{"formula": "tetragonal BaTiO3", "case": "Ba-site Li (Li_Ba)", "xc": "r2SCAN meta-GGA", "remark": "the perfect host is probably unstable at 0 K", "QTAIM charge of the Li atom with the defect in the +1 charge state [e]": 0.92, "QTAIM charge of the Li atom with the defect in the -1 charge state [e]": 0.92}